We ran DFT-r2SCAN on GaSb3P6O24 (R3) and found that its P–O nearest-neighbor distance is 1.48 Å, its Ga–O nearest-neighbor distance is 1.93 Å and its Sb–O nearest-neighbor distance is 1.95 Å.

We ran DFT-r2SCAN on ZnAu6Ca (P4/mmm) and found that its Au–Zn nearest-neighbor distance is 2.64 Å, its minimum Au–Au interatomic distance is 2.65 Å and its Ca–Au nearest-neighbor distance is 3.10 Å.

When RhMgCa (Pnma) is calculated with DFT-r2SCAN, the C_abs/V of a small sphere in water (400–700 nm) is 22 μm²/μm³ and the C_abs/V of a small sphere in water (700–1350 nm) is 5.6 μm²/μm³.

We ran r²SCAN+rVV10 on HfP2S6 (R3) and found that its VB1–VB2 splitting is 0.30 eV.